Compound & Space group & Functional & Remark & Hf$_{3}$ZrS$_{5}$Se$_{3}$–Hf$_{3}$ZrTe$_{5}$Se$_{3}$ mixing energy (Cm endmembers as reference) [meV/atom] \\
\hline
Hf3ZrTe3S2Se3 & Cm & MACE-MPA-0 (machine-learned potential) & doubtful: it includes the strain energy of another functional's geometry & 11.77 \\